Computed values

BiMo<sub>2</sub>O<sub>7</sub>(O<sub>3</sub>) in No. 11 / r2SCAN+rVV10 / mean Bader basin volume (Bi): 17.1 Å³ / mean Bader basin volume (Mo): 10.1 Å³ / mean Bader basin volume (O): 14.5 Å³